Simulation summary

formula & symmetry & method & remark & mixing energy relative to PtNiCu$_{2}$ and PtNiRu$_{2}$ in the P4mm structure [meV/atom] \\
\hline
Pt$_{2}$Ni$_{2}$Cu$_{3}$Ru & #107 & r2SCAN-L & doubtful: it includes the strain energy of another functional's geometry & 112.7 \\
PtNiCuRu & #44 & rVV10 & doubtful: it includes the strain energy of another functional's geometry & 123.6 \\